Calculated properties

formula; space group; case; theory; mean density of states in a window of roughly ±0.4 eV centred on EF [states/eV per atom]
B11 TiAg; P4/nmm; Cd substituting for Ag, 1 in 16; vdW-DF2; 0.739
Ta5Si; Cmmm, No. 65; -; PBEsol; 0.823